beta-LiAl, crystal structure from r2SCAN by HSE06 + Boltzmann transport with a constant mean free path (remark: the same calculation in r2SCAN missed its lab check; the mean Hall coefficient's sign depends on the scattering that is assumed) => ordinary weak-field Hall coefficient at 295 K (negative if electron-like) 1.20 ×10⁻¹⁰ m³/C
La3Pt3Bi4 (space group I-43d), crystal structure from r2SCAN by PBEsol + Boltzmann transport with a constant relaxation time (remark: the same calculation in r2SCAN missed its lab check on Hall coefficients for a constant mean free path; without dispersion, so weakly bound layers or chains may lie too far apart) => ordinary weak-field Hall coefficient at 295 K (negative if electron-like) -18.4 ×10⁻¹⁰ m³/C
La3Ga4Cl (space group I4/mcm), crystal structure from r2SCAN by r2SCAN + Boltzmann transport with a constant relaxation time (remark: this method missed its lab check on Hall coefficients for a constant mean free path; the mean Hall coefficient's sign depends on the scattering that is assumed) => ordinary weak-field Hall coefficient at 295 K (negative if electron-like) (field along a) -1.06 ×10⁻¹⁰ m³/C, ordinary weak-field Hall coefficient at 295 K (negative if electron-like) (field along c) 16.4 ×10⁻¹⁰ m³/C, ordinary weak-field Hall coefficient at 295 K (negative if electron-like) (averaged over directions) 4.77 ×10⁻¹⁰ m³/C
V3CP (space group Cmcm), r2SCAN structure, axes a < c < b by HSE06 + Boltzmann transport with a constant mean free path (remark: the same calculation in r2SCAN missed its lab check; so anisotropic that a polycrystal's value can lie far from the mean) => ordinary weak-field Hall coefficient at 295 K (negative if electron-like) (field along a) -3.56 ×10⁻¹⁰ m³/C, ordinary weak-field Hall coefficient at 295 K (negative if electron-like) (field along b) -0.188 ×10⁻¹⁰ m³/C, ordinary weak-field Hall coefficient at 295 K (negative if electron-like) (field along c) -0.835 ×10⁻¹⁰ m³/C, ordinary weak-field Hall coefficient at 295 K (negative if electron-like) (averaged over directions) -1.53 ×10⁻¹⁰ m³/C